First-principles data

1. monoclinic TaRu3Ca2Ba6O18 (Cm, monoclinic): r2SCAN shifted to the HSE06 gap index of refraction along b at a wavelength of 589 nm 2.23, refractive index at 589 nm in a direction 6° from the a axis 2.24, refractive index (589 nm, nearly ⊥ ab plane) 2.32
2. orthorhombic PdAg2Br2Cl2 (Cmce, orthorhombic): r2SCAN+rVV10 shifted to the HSE06 gap refractive index along the a axis at 589 nm 2.54, index of refraction along b at a wavelength of 589 nm 2.40, refractive index n_c at 589 nm 2.44
3. Tl2Te3O7 (P-1): r2SCAN shifted to the HSE06 gap n(589 nm) at 33° from c 2.14, refractive index for 589 nm light polarised at an angle of 65° to the b-axis 2.27, refractive index at 589 nm in a direction 24° from the a axis 2.36
4. monoclinic BS2F3 (C2/c, monoclinic): r2SCAN+rVV10 shifted to the HSE06 gap n(589 nm) nearly ⊥ bc 1.60, index of refraction along b at a wavelength of 589 nm 1.70, n(589 nm) at 5° from c 2.31
5. monoclinic MnAg2F8 (C2/m, monoclinic): r2SCAN+U shifted to the HSE06 gap index of refraction along b at a wavelength of 589 nm 1.95, refractive index at 589 nm in a direction 43° from the a axis 2.03, n(589 nm) at 38° from c 2.23
6. orthorhombic PbCsPSe4 (Pnma, orthorhombic): r2SCAN+rVV10 shifted to the HSE06 gap refractive index along the a axis at 589 nm 2.62, index of refraction along b at a wavelength of 589 nm 2.73, refractive index n_c at 589 nm 2.80
7. monoclinic Rb2H6TeO10S (P21/c, monoclinic): r2SCAN shifted to the HSE06 gap refractive index (589 nm, nearly ⊥ ab plane) 1.57, refractive index at 589 nm in a direction 7° from the a axis 1.58, index of refraction along b at a wavelength of 589 nm 1.58
8. triclinic RbAuSe2O8 (P-1, triclinic): r2SCAN shifted to the HSE06 gap refractive index for 589 nm light polarised at an angle of 55° to the b-axis 1.71, refractive index at 589 nm in a direction 47° from the a axis 1.99, n(589 nm) at 41° from c 2.02
9. tetragonal VCrAsO6 (P42nm, tetragonal): r2SCAN+U shifted to the HSE06 gap ordinary refractive index at 589 nm 2.49, refractive index n_c at 589 nm 2.56
10. rhombohedral AlCdSbS (R3m, rhombohedral): r2SCAN+rVV10 shifted to the HSE06 gap ordinary refractive index at 589 nm 2.98, refractive index n_c at 589 nm 3.10
11. SrCa3Mn3TiO12 (Amm2): r2SCAN+U shifted to the HSE06 gap refractive index along the a axis at 589 nm 2.72, index of refraction along b at a wavelength of 589 nm 2.67, refractive index n_c at 589 nm 2.67
12. monoclinic MnNa4N3 (C2/c, monoclinic): r2SCAN shifted to the HSE06 gap refractive index n_c at 589 nm 1.83, index of refraction along b at a wavelength of 589 nm 2.22, n(589 nm) for E ⊥ bc 2.26